| formula | space group | method | average volume per atom [Å³/atom] |
|---|---|---|---|
| Fe<sub>3</sub>Ga<sub>2</sub>Si<sub>4</sub> | Cmcm | HISS | 11.8 |